Calculated properties

[DFT (PBEsol)] Sc2CuSn (F-43m, cubic): average DOS within approximately ±0.2 eV of the Fermi level = 1.874 states/eV per atom, average v_F = 1.505 10⁵ m/s